Calculated properties

With DFT-PBEsol, we obtain for Ir4BeB3(001) surface (I4/mcm, #140) an E_vac − E_F of 4.37 eV.